Calculated properties

[MACE-MPA-0 (machine-learned potential)] Al4NP2Sb (P-4m2), +0.8% biaxial strain in the (110) plane (remark: without LO-TO splitting): highest Γ-point phonon frequency = 490 cm-1